DFT results

Formula; Space group; Case; Method; Remark; Result
initial intermediate in aqueous-phase Si–O bond breaking by HF2⁻ in the Si(OSiH3)(OH)2–OH cluster model of SiO2; -; "3 further explicit waters, etchant at 1 mol/L, associative path; at this point: adduct"; ωB97M-V/SMD//B3LYP-D4; -; "Si-O Wiberg bond order (bond to the leaving group) 0.66; intrinsic atomic orbital charge on the central Si 1.90 e; intrinsic atomic orbital charge on the leaving O -0.89 e; Si-F Wiberg bond order (new bond) 0.47"
hydrogenation of hfac* by CH3OH* to hfacH* and CH3O* on Rh(211); -; Hhfac: hexafluoroacetylacetone (enol), hfac: hexafluoroacetylacetonate; rev-vdW-DF2; not checked against measurements; reaction energy (each species adsorbed separately) -0.36 eV
a-InGaZnO4 with a surface OH coverage of 6.9 per nm²; -; bis(ethylcyclopentadienyl)ruthenium adsorbed, 1.16 nm² surface unit cell; r2SCAN+rVV10; "crowded by its periodic images; one patch of a glass that a learned potential made; the slab has a lower form"; "shortest distance from the molecule's Ru to the surface's H 2.56 Å; net Bader charge of the adsorbed molecule 0.05 e"
silicon (Si); -; nearest-neighbor C_i–Zn_Si pair, charge -1, spin 1/2, about C2v symmetry, nucleus: Si with 4 Si at 2.34 to 2.36 Å, 5.2 Å from the atom with the most spin, mean of 4 alike; DD-PBE0 on HSE06 geometries; a lower, rearranged state exists; net spin on the atom (in its Voronoi cell) 0.013 electrons
the gas-phase reaction Zn(nBu)Cl → ZnCl + nBu; -; -; ωB97M(2)//PBE0-D3(BJ); the same calculation in ωB97M-V missed its lab check; bond dissociation enthalpy at 298 K 300.9 kJ/mol
amorphous HfO2 surface at a coverage of 6.7 OH per nm²; -; "surface Hf atom (bonded to 6 O, and to N of the adsorbate; 3.2 Å below the adsorbate-free surface's top heavy atom) beside intact adsorbed NH3, at a coverage of 0.84/nm²"; PBEsol ΔSCF on r2SCAN+rVV10 geometries; "its lab check passed, but had no case like this; one small patch, and a learned potential made the glass; less sure for a transition metal in a compound"; core-level Hf 4f7/2 binding-energy shift (relative to the substrate's own line) 0.22 eV
O vacancy near the interface of SiO2 on both polar faces of 4H-SiC; -; 3.5 Å into the amorphous SiO2 from interface 1, the Si face, (0001), of 4H-SiC against SiO2, total charge 0, reaction: Si-Si + H2 → Si-H + H-Si; RPBE; "one path at one site in one model; not checked against measurements"; "forward barrier 1.78 eV; reverse barrier 2.67 eV; reaction energy (final less initial state) -0.90 eV"
4-atom Mn cluster on single-layer hexagonal BN; -; lowest-energy structure found, unreacted with the surface; HSE06+D3(BJ)//r2SCAN+rVV10; the same calculation in r2SCAN+rVV10 missed its lab check; "binding energy per atom against isolated adatoms (positive if bound) 0.55 eV; binding energy per atom against free atoms (positive if bound) 0.87 eV; energy to split into adsorbed clusters of 2 and 2 atoms 2.82 eV"
phosphorus-doped 4H-SiC (P6_3mc) with [P_Si] = 7.6×10²⁰ cm⁻³ (1.56% of that sublattice); -; ordered neutral k-site dopants, 4 C neighbors, undoped-host lattice (r2SCAN), site sym. 3m, w/o SOC; r²SCAN; "the same calculation in HSE06 missed its lab check; another form is close in energy, and other methods may prefer it"; "optical effective mass along c (undoped host with as many electrons in rigid bands) 0.556 m_e; optical effective mass perpendicular to c (undoped host with as many electrons in rigid bands) 0.375 m_e"
hexagonal silicon carbide (SiC); P63mc; Ti on Si's site at the C core of the Frank partial of vacancy type, 4H polytype, b = 1/4[0001], u = ⟨11-20⟩, stacking-fault plane (0001), lowest-energy core model found, linear defect density 1 per 12.3 Å; HSE06 on r2SCAN geometries; not checked against measurements; "most stable charge state (at the core, Fermi level at mid-gap) 0.00 e; most stable charge state (in the bulk, Fermi level at mid-gap) 0.00 e; transition level above the bulk valence band (+2/0, at the core) 0.79 eV; transition level above the bulk valence band (0/-1, in the bulk) 3.00 eV"
a-HfO2/a-In2O3 interface with a nearby oxygen vacancy; -; 2.4 Å into the amorphous In2O3 from interface 1, total charge +1, reaction: H in the O vacancy → the vacancy + H on a nearby anion; r2SCAN + transition-state theory with a kT/h prefactor; "one path at one site in one model; not checked against measurements"; "log10 of the zero-point-corrected forward rate per second (at 125 °C) -4.1; log10 of the zero-point-corrected forward rate per second (at 400 °C) 3.1"
amorphous Si3N4, surface groups: 4.3 NH2/nm² + 4.3 NH/nm²; -; "tetrakis(dimethylamido)hafnium adsorbed on a full inhibitor layer of dichlorodimethylsilane (bound by SiMe2Cl2 + H* → SiC2H6Cl* + HCl; 2.6 per nm²), less one molecule per cell,, 1.16 nm² supercell, gas pressure 10 Pa"; transition-state theory on ωB97M-V//r2SCAN+rVV10; "not checked against measurements; one patch of a glass that a learned potential made; the slab has a lower form; with estimated vibrations"; log10 of the equilibrium fractional coverage by the intact molecule, ignoring reactions (250 °C) -6.3
CF adsorbate on a clean TiN(100) substrate; -; undissociated, 0.86 molecules/nm²; r2SCAN+rVV10; at best metastable, as a reacted form is lower in r2SCAN+rVV10; "deformation energy of the surface 0.48 eV; deformation energy of the adsorbate 0.37 eV; interaction energy of the deformed adsorbate and surface -4.35 eV; nonlocal dispersion term of the adsorption energy -0.16 eV; zero-point energy change on adsorption 0.09 eV; highest harmonic wavenumber of the adsorbate 1040 cm-1"
(10-14) MgCl2 surface; -; ligand transfer Cl* + H(Me2amd) → Me2amd* + HCl (Me2amd = N,N'-dimethylacetamidinate), which hands Me2amd to a top Mg atom (originally bonded to 5 Cl), surface unit cell of 1.56 nm²; r2SCAN+rVV10; "not checked against measurements; the product has a lower form"; "reaction energy (from the separated reactants to the separated products) 0.99 eV; desorption energy of the gaseous product 0.61 eV"
the aqueous equilibrium [Cu(H2O)6]²⁺ + C6H5O⁻ ⇌ [Cu(C6H5O)(H2O)5]⁺ + H2O; -; ligand, in any protonation state: phenolate; ωB97M-V/SMD//B3LYP-D4 with 12 explicit outer waters; "this method missed its lab check; the method's mean absolute error on like measurements is 1.8 log units"; "log10 of the binding constant at 25 °C 5.4; standard Gibbs energy of reaction at 25 °C -30.9 kJ/mol"
methylated amorphous SiO2 (a model of SiOCH), with 2.8 Si-CH3 and 1.4 OH per nm²; -; "reaction SiMe3(NHSiMe3) → hmds* + H* (by N-H scission, opening one of the surface's Si-O bonds; SiMe3(NHSiMe3) = hexamethyldisilazane), 1.45 nm² cell"; r2SCAN+rVV10; "not checked against measurements; one patch of a glass that a learned potential made; the slab may have a lower form"; reaction energy (from the separated reactants to the adsorbed products) 1.00 eV
thermal ALD of RuAl on Al-terminated RuAl(100) from Ru(tmm)(CO)3, then AlCl3, then H2; -; doses: 10 Pa for 2 s then 100 Pa for 10 s then 100 Pa for 10 s, with 5 s purges, tmm: trimethylenemethane; a mean-field microkinetic model on optB88-vdW//rev-vdW-DF2 (worse than guessing on published processes); "this model missed its lab check; growth from the precursor alone may be false; the model has no sink for the precursor's carbon, so any that stays limits growth; some by-products' volatility is assumed; self-limited growth, off the film's composition, with solid C favoured"; "net Al growth per cycle (400 °C) 0.18 atoms/nm²; net Ru growth per cycle (400 °C) 0.33 atoms/nm²"
*CH2NH2 → *CHNH2 + *H on theta-CuAl2(001) (Al-terminated); -; -; rev-vdW-DF2; this method missed its lab check; activation barrier from the adsorbed reactant 1.45 eV
gas-phase reaction GaH2(NHtBu) → GaH2 + NHtBu; -; -; a collision-limit estimate on ωB97M(2)//PBE0-D3(BJ); not checked against measurements; "log10 of an upper bound on the high-pressure rate constant in s⁻¹ (200 °C) -22.2; log10 of an upper bound on the high-pressure rate constant in s⁻¹ (300 °C) -15.0; log10 of an upper bound on the high-pressure rate constant in s⁻¹ (400 °C) -10.0"
bare W(110); -; "tetrakis(tert-butoxo)hafnium adsorbed on a full inhibitor layer of bis(dimethylamino)dimethylsilane (bound by SiMe2(NMe2)2 → SiC4H12N* + C2H6N*; 1.3 per nm²), 1.48 nm² cell, gas at 10 Pa"; transition-state theory on rev-vdW-DF2//r2SCAN+rVV10; "not checked against measurements; with estimated vibrations"; log10 of the equilibrium fractional coverage by the intact molecule, ignoring reactions (250 °C) -10.6
bare molybdenum(110); -; "reaction Hf(NMe2)4 → C8H23HfN4* + H* (by C-H scission; Hf(NMe2)4 = tetrakis(dimethylamido)hafnium), 1.12 nm² supercell, gas pressure 10 Pa"; transition-state theory on optB88-vdW//r2SCAN+rVV10; r2SCAN+rVV10 missed its lab check on sticking probabilities; "Arrhenius activation energy of the reaction from the adsorbed state (250 °C) 0.36 eV; log10 of the rate constant of the reaction from the adsorbed state in s⁻¹ (250 °C) 9.7; log10 of the reverse rate constant in s⁻¹ (250 °C) 2.8; log10 of the reaction probability per collision (250 °C) 0.0"
reaction Si2H6* → 2 SiH3* on Si-terminated tetragonal MoSi2(112) precovered with 16.9 Si per nm²; -; 1.24 nm² surface supercell; harmonic transition-state theory on RPBE//rev-vdW-DF2; "the layer has a lower arrangement that the search missed; the surface itself rearranges; counts from the reactant's rearranged layer"; log10 of the reaction probability per collision from the gas (300 °C) -13.9
orthorhombic Mg5In2; Ibam; structure optimized with r2SCAN, axes chosen so that b > a > c; HSE06; -; ballistic conductance per area (across the (111) plane) 0.460 ×10¹⁵ S/m²
reaction Ru(dmbd)(CO)* → Ru(dmbd)* + CO* on Ru/Si-terminated CsCl-type RuSi(110); -; dmbd: 2,3-dimethylbutadiene; r2SCAN+rVV10//rev-vdW-DF2; the same calculation in rev-vdW-DF2 missed its lab check; activation barrier from the adsorbed reactant 0.64 eV